DFT results

compound & symmetry & case & theory & remark & result \\
\hline
Ta$_{2}$W$_{2}$Ge$_{3}$Si$_{5}$ & Pm, no. 6 & neutral point defect Ge$_\text{Si}$ (site 4 of 5), periodic cell with 24 atoms & PBEsol & - & electronic density of states near the Fermi level (within about 0.4 eV) 0.255 states/eV per atom \\
Li$_{2}$Ca & Fd-3m, no. 227 & neutral point defect H$_\text{i}$, periodic cell with 24 atoms & LDA & - & electronic density of states near the Fermi level (within about 0.4 eV) 0.729 states/eV per atom \\
Cd$_{2}$Al$_{5}$ & I4/mmm, no. 139 & point defect Li$_\text{Cd}$, 1 out of 10 & revPBE+D3(BJ) & - & electronic density of states near the Fermi level (within about 0.4 eV) 0.362 states/eV per atom \\
ScZn$_{3}$ & P6$_{3}$/mmc, no. 194 & point defect Hf$_\text{Sc}$, 16.7% Hf substitution & AM05 & - & electronic density of states near the Fermi level (within about 0.4 eV) 0.463 states/eV per atom \\
TaMoN$_{2}$ & P-6m2, no. 187 & point defect Ti$_\text{Ta}$, 1 out of 9 & PBEsol & - & electronic density of states near the Fermi level (within about 0.4 eV) 0.399 states/eV per atom \\
CaCu5-type LaNi$_{5}$ & P6/mmm, no. 191 & point defect Y$_\text{La}$, 16.7% Y substitution & PBE & - & electronic density of states near the Fermi level (within about 0.4 eV) 1.112 states/eV per atom; spin polarisation of the electronic states near the Fermi level -33.10 %; net μ$_{spin}$ per cell 8.499 μB; largest on-site spin moment 0.351 μB \\
Si$_{2}$CGe & P3m1, no. 156 & - & GFN1-xTB (tight binding) & - & electronic density of states near the Fermi level (within about 0.4 eV) 0.074 states/eV per atom \\
Ba$_{2}$TiNbO$_{6}$ & P4/mmm, no. 123 & - & BLYP & - & electronic density of states near the Fermi level (within about 0.4 eV) 0.228 states/eV per atom \\
A15 V$_{3}$Ge & - & - & PBEsol & - & electronic density of states near the Fermi level (within about 0.4 eV) 1.275 states/eV per atom \\
TiAs & P63/mmc & - & r2SCAN & - & electronic density of states near the Fermi level (within about 0.4 eV) 0.493 states/eV per atom \\
SnSb$_{2}$S$_{2}$Te$_{2}$ & R-3m, no. 166 & neutral point defect Sn$_\text{Te}$, periodic cell with 28 atoms & r2SCAN & - & electronic density of states near the Fermi level (within about 0.4 eV) 0.354 states/eV per atom \\
Fe8CN & Fm-3m & - & WC & - & electronic density of states near the Fermi level (within about 0.4 eV) 1.045 states/eV per atom; spin polarisation of the electronic states near the Fermi level -39.29 %; largest on-site spin moment 2.761 μB \\
ScAl & R-3m, no. 166 & at a (111) biaxial strain of +4.5% & LDA & - & electronic density of states near the Fermi level (within about 0.4 eV) 0.607 states/eV per atom \\
Au2InGa2 & P63/mmc & Al substituting for In, 1 in 6 & PBE & - & electronic density of states near the Fermi level (within about 0.4 eV) 0.351 states/eV per atom \\
NbWS$_{4}$ & P-6m2, no. 187 & - & LDA & doubtful & electronic density of states near the Fermi level (within about 0.4 eV) 0.355 states/eV per atom \\
LiNbO3-type InFeO$_{3}$ & - & - & r2SCAN & not the ground state & electronic density of states near the Fermi level (within about 0.4 eV) 0.025 states/eV per atom; spin polarisation of the electronic states near the Fermi level -53.42 %; largest on-site spin moment 4.143 μB \\